Q: What does r2SCAN+rVV10 give for PbSe in #194?
A: The computed energy gap is 0.13 eV.
Experiment gives PbSe (halite, Fm-3m) a band gap of 0.26 eV (298 K).

Q: What does r2SCAN+rVV10 give for C16H6O8Pb2 in C2/m?
A: The computed energy gap is 2.63 eV.

Q: What does HSE give for Cs3Tm3PuS8 in #166 (remark: 4f levels left out)?
A: The computed energy gap is 1.93 eV.

Q: What does HSE give for Li4MgRh2Ge in #115?
A: The computed energy gap is 0.00 eV.

Q: What does r2SCAN+rVV10 give for Ta4Ni3S16 in #12?
A: The computed energy gap is 0.00 eV.

Task: estimate the HSE result for ZnScGaO4 in #74.
Answer: computed energy gap 4.49 eV

Task: estimate the HSE result for La3BeAlS7 in P63.
Answer: computed energy gap 3.01 eV

Task: estimate the HSE result for Dy3NTe3 in #14 (remark: 4f levels left out).
Answer: computed energy gap 1.72 eV

Task: estimate the HSE result for V4O5F7 in #1.
Answer: computed energy gap 2.84 eV

Task: estimate the HSE result for La(SeO3)F in P21/c.
Answer: computed energy gap 5.39 eV

Task: estimate the HSE result for ordered Mg0.5Cd0.5Te in #156.
Answer: computed energy gap 2.22 eV

Task: estimate the r2SCAN+rVV10 result for Ba8P3NCl4 in #166.
Answer: computed energy gap 1.18 eV

Task: estimate the HSE result for Cs3KS4 in Immm.
Answer: computed energy gap 2.43 eV

Q: What does r²SCAN give for Ta4FeNi in I422?
A: The computed energy gap is 0.00 eV.

Task: estimate the r2SCAN+rVV10 result for C16H15NO3S in #2.
Answer: computed energy gap 3.14 eV

Q: What does HSE give for LiSiF5 in #15?
A: The computed energy gap is 10.00 eV.

Task: estimate the r²SCAN result for RhPtZnAl in F-43m.
Answer: computed energy gap 0.00 eV

Task: estimate the HSE result for FrFeF3 in C2/m.
Answer: computed energy gap 3.55 eV

Q: What does HSE give for NpOF in #59?
A: The computed energy gap is 2.74 eV.

Task: estimate the HSE result for Ag2SiAs2 in #122.
Answer: computed energy gap 0.56 eV

Q: What does r²SCAN give for NaPbO(AsO4) in C2/c?
A: The computed energy gap is 1.85 eV.

Q: What does HSE give for PbGe3S4 in Pm?
A: The computed energy gap is 1.34 eV.

Q: What does HSE give for BaAcBS4 in #11?
A: The computed energy gap is 3.44 eV.

Task: estimate the r2SCAN+rVV10 result for LaAlTe3 in #62.
Answer: computed energy gap 0.83 eV

Task: estimate the HSE result for TlAg3Cl2F6 in C2/m.
Answer: computed energy gap 0.66 eV

Q: What does r²SCAN give for ordered Ba0.5Ca0.5AgIn in #164?
A: The computed energy gap is 0.00 eV.

Q: What does HSE give for C12H8O4 in #2?
A: The computed energy gap is 2.90 eV.

Task: estimate the r²SCAN result for Ti2PtCuGa2 in #187.
Answer: computed energy gap 0.00 eV

Q: What does r²SCAN give for half-Heusler HfPdSn in #216?
A: The computed energy gap is 0.48 eV.

Task: estimate the HSE result for PbHgPaBr6 in #163.
Answer: computed energy gap 2.75 eV

Task: estimate the HSE result for Y6S5 in #12.
Answer: computed energy gap 0.00 eV

Task: estimate the HSE result for CuCrF6 in #148.
Answer: computed energy gap 1.73 eV